scheelite-type NaO4I, (0 0 1) surface plane, thickness t = 11.7 Å | r2SCAN | surface energy σ 0.25 J m⁻²
MnP-type chromium monophosphide, (0 0 1) surface plane, thickness t = 5.9 Å | PET-OMat-S (machine-learned potential) | surface energy σ 2.05 J m⁻²